Computed values

DFT-HSE06 run on monoclinic ZrO2 [P21/c], Ge on Zr's site next to Nb on Zr's site, charge 0, spin 1/2, about C1 symmetry, nucleus: Nb with 7 O at 1.94 to 2.30 Å, part of the defect, 3.88 Å from the atom with the most spin (remark: transition-metal guests' couplings missed their lab check; this charge is never the stable one) finished: smallest-magnitude ⁹³Nb A-tensor eigenvalue = -5.18 MHz, intermediate-magnitude principal value of the ⁹³Nb hyperfine tensor = -10.1 MHz, largest-magnitude principal value of the ⁹³Nb hyperfine tensor = -11.1 MHz, core-polarisation contribution to A_iso(⁹³Nb) = -0.88 MHz
DFT-HSE06 run on monoclinic hafnium oxide [P2₁/c, #14], Nb–S complex (Nb_{Hf}–S_{O}), charge -1, spin 1, on the O site with 3 Hf at a mean 2.08 Å, about C1 symmetry, nucleus: Nb with 6 O at 2.16 to 2.25 Å and 1 S at 2.34 Å, part of the defect and with the most spin (remark: transition-metal guests' couplings missed their lab check; much of the isotropic part may be the PAW potential's error; the PAW potential put a test molecule's isotropic part far off; the orbital term is left out, and may be large) finished: smallest-magnitude ⁹³Nb A-tensor eigenvalue = -178 MHz, intermediate-magnitude principal value of the ⁹³Nb hyperfine tensor = -249 MHz, largest-magnitude principal value of the ⁹³Nb hyperfine tensor = -257 MHz, core-polarisation contribution to A_iso(⁹³Nb) = -41.0 MHz